{"compound": "bare Ru(0001) versus amorphous SiO2 with 4.1 OH per nm²", "system": "initial uptake of dicarbonyl(methylcyclopentadienyl)(nitrosyl)molybdenum with no inhibitor, precursor at 10 Pa", "method": "transition-state theory on optB88-vdW//r2SCAN+rVV10 (no better than guessing on published processes)", "remark": "r2SCAN+rVV10 missed its lab check on sticking probabilities; first steps on ideal surfaces, not a film's selectivity; one patch of a glass that a learned potential made; the limits are for a further step that takes 1 s or no time; the slab has a lower form; this approach missed its lab check on selectivity; uptake on Ru(0001) may be too high", "lower bound on the orders of magnitude by which uptake is faster on Ru(0001) than on SiO2 at 150 °C": 0.0, "upper bound of log_10(r_Ru(0001)/r_SiO2), r = uptake rate, at 150 °C": 11.1}
{"compound": "A-type La2O3", "system": "point defect Zr_La, spin state with total moment 1 μB for defect charge 0 and 0 μB for defect charge -1", "method": "HISS", "remark": "the host also self-traps holes; such values missed their lab check", "photoluminescence linewidth at 0 K for recombination of a valence-band hole with the defect in charge state -1 [eV]": 0.45}
{"compound": "wurtzite GaN", "space_group": "P63mc", "system": "interstitial Rh, in its lowest form at each charge", "method": "DD-r2SCAN", "remark": "not checked against measurements", "(+/0) CTL above the VBM [eV]": 2.34, "pressure derivative of the (+1/0) level position above the valence-band maximum [meV/GPa]": 21, "pressure coefficient of the depth of the (+1/0) charge transition level below the conduction band edge [meV/GPa]": 17}
{"compound": "Sc-substituted wurtzite GaN (25% of all cation sites) with neighboring c-plane cation layers filled one by one", "system": "Ga36Sc12N48 supercell, zero stress", "method": "r2SCAN", "remark": "not checked against measurements", "square of the thickness-mode electromechanical coupling factor k_t [%]": 1.7}
{"compound": "organosilicate glass (SiCOH) with 25% of its bridges as Si-CH2-Si (Si32C16O48H32 model)", "system": "one triplet O2 molecule, at the diffusion bottleneck of one model cell, within a ring of 7 silicon, 1 carbon and 6 oxygen atoms, centred 2.02 Å from the nearest atom of the undistorted glass, with a closest contact of 2.19 Å between O and H", "method": "r2SCAN+rVV10", "remark": "the glass is a bond-switching model; the search can miss sites where the gas takes an electron or reacts", "distance covered in the barrier-crossing hop [Å]": 5.1, "max. net displacement of a matrix atom in the diffusion jump [Å]": 1.5, "activation energy for that single hop out of the shallower well (coarser computational settings) [eV]": 0.79, "activation energy for that single hop out of the deeper well (coarser computational settings) [eV]": 1.03}
{"compound": "InGaZnO4 in a low-density amorphous state at 4.75 g/cm³", "system": "Ga atom (neighbours O at 1.82, 1.84, 1.97 and 2.02 Å; H at 1.95 Å; nearest metal Zn at 2.89 Å; 1.95 Å from the defect) at interstitial H (charge 0; as H on metal; nearest metals Zn at 1.7 Å, Ga at 2.0 Å, Zn at 3.3 Å, Zn at 3.7 Å and In at 3.7 Å)", "method": "r2SCAN", "remark": "a learned potential made the glass; the structure isn't a minimum in HSE06; this method's Ga and In couplings were 30 to 70% too small in two measured radicals; the isotropic part lacks core polarization; this form is never the stable one in HSE06", "isotropic ⁶⁹Ga hyperfine interaction A_iso [MHz]": -117, "smallest-magnitude ⁶⁹Ga A-tensor principal value [MHz]": -107, "⁶⁹Ga hyperfine principal value (intermediate in magnitude) [MHz]": -118, "largest-magnitude principal component of the gallium-69 hyperfine interaction [MHz]": -125}
{"compound": "bare RuAl (110) substrate", "system": "surface Al atom (bonded to 6 Ru and 3 Al, and to S of the adsorbate; level with the adsorbate-free surface's top heavy atom) beside reacted COS (split into CO (on Ru) and S (on Al and Ru)), surface coverage 1.00 nm⁻²", "method": "r2SCAN on r2SCAN+rVV10 geometries", "remark": "other products may be lower", "ground-state q_Bader(Al) [e]": 1.94, "final-state Bader charge of Al, including the core-hole charge [e]": 0.68}
{"compound": "wet-etch step in which H3PO4 and H3O⁺ in water jointly break the Si-O bond of the SiO2 cluster model Si(OSiH3)2(OH)-OSiH3", "system": "associative reaction path, 1 M etchant as a preformed complex, 3 added explicit waters", "method": "ωB97M-V/SMD//B3LYP-D4", "remark": "this method missed its lab check", "Gibbs free energy of association of the separated reactants into the reactant complex at 25 °C [kJ mol⁻¹]": 24.9, "relative Gibbs energy of TS1 (Si-O formation, 25 °C, separated reactants taken as zero) [kJ mol⁻¹]": 52.3, "ΔG for forming the first intermediate, an adduct, from the separate reactants at 25 °C [kJ mol⁻¹]": 46.4, "ΔG of TS2 vs. separated reactants (H transfer, 25 °C) [kJ mol⁻¹]": 70.5, "relative Gibbs energy of the adduct INT2 (25 °C, separated reactants as zero) [kJ mol⁻¹]": 64.7, "ΔG(separated reactants → adduct IM3) at 25 °C [kJ mol⁻¹]": 61.5}
{"compound": "a-SiO2 with a surface OH coverage of 4.1 per nm²", "system": "reaction O-H* + Mo(C6H6)2 → O-Mo(C6H6)(C6H6·H)* at a full inhibitor layer of acetic acid (bound by AcOH + OH* → C2H3O2* + H2O; 3.4 per nm²), less one molecule per cell,, in-plane cell area 1.45 nm²", "method": "r2SCAN+rVV10", "remark": "an unconfirmed saddle; one patch of a glass that a learned potential made; the slab has a lower form", "reacting H–C bond distance at the saddle point [Å]": 1.44, "reacting Mo–O bond distance at the saddle point [Å]": 2.30, "reacting O–H bond distance at the saddle point [Å]": 1.17, "reacting Mo–C bond distance at the saddle point [Å]": 3.14}
{"compound": "free pair of neutral beryllium and thallium atoms", "system": "lowest potential curve found, separated-atom asymptote set to zero", "method": "scalar-relativistic LDA", "remark": "not checked against measurements; lacks spin-orbit coupling, which matters here", "interatomic potential energy U(r) at r = 1.3 Å [eV]": 13.90, "interatomic potential energy U(r) at r = 1.4 Å [eV]": 9.166, "interatomic potential energy U(r) at r = 1.5 Å [eV]": 5.953, "interatomic potential energy U(r) at r = 1.6 Å [eV]": 3.775, "interatomic potential energy U(r) at r = 1.8 Å [eV]": 1.145, "interatomic potential energy U(r) at r = 2 Å [eV]": -0.233}
{"compound": "Mo(110) with 5.4 Cl per nm² on its terrace", "system": "etch step *MoCl2 + *Cl → MoCl3(g) (the Mo is an adatom, and takes Cl from the terrace), 1.12 nm² cell", "method": "r2SCAN+rVV10", "remark": "not checked against measurements; a structure isn't fully relaxed; the open-shell product is less sure", "reaction energy of the product desorption step [eV]": 4.32}
{"compound": "isolated slab with 8 metal-atom layers built from bulk ferroelectric Pca21 HfO2 in the (111) orientation", "system": "polar c axis, F⁻ adsorption on the positive face and F-for-O substitution on the negative face, 1 of each per 45 Å² surface cell", "method": "r2SCAN+rVV10", "remark": "not checked against measurements", "surface formation energy (mean of both faces, relative to the crystal and free HF and H2O at 0 K) [J/m²]": 1.12, "relative energy (references: monoclinic P21/c bulk, free HF and free H2O, 0 K) [meV per cation]": 241.2, "parent-crystal ΔE vs. bulk monoclinic (P21/c) [meV per cation]": 44.8, "per-pair energy of placing charges on the bare film's surfaces by reaction with HF and elimination of H2O (negative means energetically favourable) [eV]": -4.264, "vacuum level on the side the polarization points toward minus that on the opposite side [eV]": 0.85, "change in ionization potential relative to the bare film (from the bulk VBM, averaged over both surfaces) [eV]": 0.20}
{"compound": "reaction H2* → 2 H* on Si-terminated tetragonal MoSi2(112) precovered with 3.2 CH per nm²", "system": "slab cell with a surface area of 1.24 nm²", "method": "rev-vdW-DF2", "remark": "this method missed its lab check on clean surfaces' barriers; the surface itself rearranges", "forward activation barrier from the adsorbed reactant [eV]": 0.58, "reverse barrier height, E_b,rev, from products at infinite separation on the surface [eV]": 1.87, "transition-state energy relative to the gas-phase reactant [eV]": 0.50}
{"compound": "SiCl2CH2CHCH2 adsorbed on RhSi(011) (MnP type, b < a < c setting) with Si termination", "method": "rev-vdW-DF2", "remark": "some starts fell apart, so it may be short-lived", "d(C_ads–Rh_surf), shortest [Å]": 2.23, "d(C_ads–Si_surf), shortest [Å]": 1.92, "d(Si_ads–Rh_surf), shortest [Å]": 2.30, "minimum Si-Si bond length between adsorbate and surface [Å]": 2.93, "d(Cl_ads–Si_surf), shortest [Å]": 2.37, "longest C–C bond in the adsorbed species [Å]": 1.53}
{"compound": "gaseous InCl3(OH2)⁺", "system": "doublet, cation of: aquatrichloroindium", "method": "ωB97X-D3(BJ)", "highest Hirshfeld spin population among the chlorine atoms": 0.50, "Hirshfeld spin population on the aqua ligand": 0.0}
{"compound": "single Ag dopant replacing a host atom 3.8 Å under the Ir(100) surface", "method": "RPBE on rescaled rev-vdW-DF2 geometries", "remark": "the same calculation in rev-vdW-DF2 missed its lab check on pure metals; the real surface reconstructs, unlike this one", "substitution energy E_sub (Ag on the Ir site, elemental solid reference states) [eV]": 1.46}
{"compound": "individual Br atom on a suspended single-layer h-BN membrane with an isolated nitrogen monovacancy", "system": "TS geometry for translocation, relaxed defect not the same on both sides, one termed the upper side", "method": "r2SCAN+rVV10", "calculated Γ-point energy gap E_g in a supercell with 71 sheet atoms [eV]": 1.90}
{"compound": "reaction MoH2(Cp)* → MoH2* + (Cp)* on Si-terminated Mo3Si(110)", "method": "rev-vdW-DF2", "TS Mo···C distance (bond cleavage) [Å]": 2.46, "ν‡ (magnitude of the imaginary frequency, fixed slab) [cm-1]": 77, "net Bader charge on the adsorbate in the activated complex [e]": -0.59, "zero-point energy correction to the forward activation energy [eV]": -0.09}
{"compound": "TiO2 (rutile phase, 8-f.u. supercell, 1 Ti replaced with C)", "system": "stress-free, space group Cm, the ideal rutile cell's axes a ≤ b", "method": "LDA", "remark": "the same calculation in r2SCAN+rVV10 missed its lab check; the cell is polar, so this may be a frozen ferroelectric's response; undoped rutile TiO2 comes out much too soft", "frequency of the soft mode polarized along a [cm-1]": 84, "wavenumber of the soft transverse optical phonon polarised along b [cm-1]": 84, "soft-mode frequency (E ∥ c) [cm-1]": 99, "proportion of the ionic dielectric response along a arising from the soft phonon": 0.45, "ratio of the soft-mode dielectric strength to the ionic permittivity along b": 0.16, "soft-mode fraction of the ionic dielectric tensor component ε_ion,cc": 0.36}
{"compound": "gas-phase reaction Ir(Me-amd)(CO) + SiH4 → IrH(Me-amd)(SiH3)(CO)", "system": "Me-amd: N,N'-dimethylacetamidinate", "method": "ωB97X-D3(BJ)", "Hirshfeld charge on Ir in the product [e]": 0.10}
{"compound": "SiClI3 adsorbed on Si-terminated ZrSi2(021) (axes c < a < b)", "method": "detailed balance with unit sticking on optB88-vdW//rev-vdW-DF2", "remark": "the same calculation in rev-vdW-DF2 missed its lab check on binding energies; some starts fell apart, so it may be short-lived", "log10 of the desorption rate constant in s⁻¹ at 200 °C": 7.1, "log10 of the desorption rate constant in s⁻¹ at 300 °C": 8.7, "log10 of the desorption rate constant in s⁻¹ at 400 °C": 9.7}
{"compound": "Al2BaSi2", "space_group": "I4/mmm, No. 139", "system": "r2SCAN lattice parameters and atomic positions", "method": "LAK", "average Fermi velocity [×10⁵ m/s]": 6.40}
{"compound": "reaction Ti(N(CH3)2)2(NH)Cl2* → Ti(N(CH3)2)2(HCl)NCl* on N/Ti-terminated TiN(100)", "method": "rev-vdW-DF2", "remark": "this method puts whole depositions too far uphill", "reaction energy at infinite separation of the adsorbed species [eV]": 1.69}
{"compound": "HfO2:Sn (3.12 cat%) in the monoclinic P21/c phase", "system": "zero external stress, random alloy modelled by one Hf31SnO64 SQS", "method": "HSE06", "average clamped static dielectric constant": 17.0, "ε_min^S (static, smallest principal value)": 14.3, "intermediate principal static κ at fixed strain": 17.5, "largest principal static relative permittivity ε^S": 19.3}